r2SCAN meta-GGA run on ordered TiGe0.5Si1.5 (P2, No. 3) finished: density of states within about 0.4 eV of the Fermi level = 0.332 states/eV per atom
DFT (PBE) run on SnPtS4 (C2/m, No. 12), two-dimensional (2D) nanosheet, layer number N = 1 finished: electron affinity = 4.93 eV
DFT-LDA run on FeS (P4/nmm), sheet, 1 layer finished: density of states within about 0.2 eV of the Fermi level = 0.519 states/eV per atom
PBE+D3 run on CdZn2O3 (P3m1, No. 156), Cd-site Ga (Ga(Cd)) (site 2 of 2), 1-in-6 replacement (remark: doubtful) finished: substitution energy = -2.56 eV